Computed values

CoFeVTi [F-43m, #216], neutral vanadium-on-Ti antisite defect, 32-atom supercell by DFT (PBEsol) -> DOS near EF (about ±0.4 eV) 1.121 states/eV per atom, spin polarization around the Fermi energy 38.41 %, total spin magnetic moment of the cell 14.75 μ_B, max. atomic spin moment ms 1.075 μ_B
Pd6FeW [P4/mmm, #123] by r2SCAN meta-GGA (remark: doubtful: the run may have ended in a false, metastable or unconverged electronic or spin state) -> DOS near EF (about ±0.4 eV) 0.712 states/eV per atom, spin polarization around the Fermi energy -36.86 %
AgNiCaGe [P4/nmm, #129] by r2SCAN meta-GGA -> DOS near EF (about ±0.4 eV) 0.571 states/eV per atom
Cu2Ni3Ru2 [R3m, #160], substitutional Ag impurity at the Cu site (Ag_Cu) (next to 6 Cu and 6 Ni), x_Ag = 25% by DFT (PBEsol) -> DOS near EF (about ±0.4 eV) 1.237 states/eV per atom, spin polarization around the Fermi energy -19.89 %, max. atomic spin moment ms 0.459 μ_B
Bi2Pd2Sr [P-1, #2] by r2SCAN meta-GGA -> DOS near EF (about ±0.4 eV) 0.449 states/eV per atom
MgNiAu6 [P4/mmm], Cu substituting for Ni, 1 in 4 by r2SCAN meta-GGA -> DOS near EF (about ±0.4 eV) 0.410 states/eV per atom
Sr2RhPtN [P4/mmm] by vdW-DF -> DOS near EF (about ±0.4 eV) 0.375 states/eV per atom
Al5Ag3 [P2/m, #10], neutral Al-site vacancy (V_Al) (next to 4 Ag and 8 Al), 32-atom supercell by DFT (PBEsol) -> DOS near EF (about ±0.4 eV) 0.336 states/eV per atom